First-principles data

orthorhombic TiNb2Ge (space group Cmcm, orthorhombic) by HSE12s -> average volume per atom 16.5 A^3/atom
Sc2Zr2Ag (space group I4/mmm) by SevenNet-l3i5 (machine-learned potential) -> average volume per atom 22.4 A^3/atom
cubic BaSrTiSnO6 (space group F-43m, cubic) by r²SCAN -> average volume per atom 13.1 A^3/atom
orthorhombic HfTiRu (space group Cmcm, orthorhombic) by MACE-MPA-0 (machine-learned potential) -> average volume per atom 16.9 A^3/atom